- Cu3VO6 [#36]: Boltzmann equation in r²SCAN+U relative contribution of phonon coherences to the lattice thermal conductivity at 300 K (BTE, r2SCAN+U) 33.00 %, mode-averaged phonon linewidth normalized by frequency at 300 K in r2SCAN with a Hubbard U correction 7.0 %
- CePd2Al3 [P6/mmm]: r2SCAN ΔEf -0.86 eV/atom
- Rb2Ti2O5 [C2/m], temperature: 300: r2SCAN lattice thermal conductivity along the c axis at 300 K (BTE, r2SCAN) 1.19 W/(m K)
- YTe5 [#63], (021) facet: r²SCAN+D4 surface energy per unit area 0.24 J/m2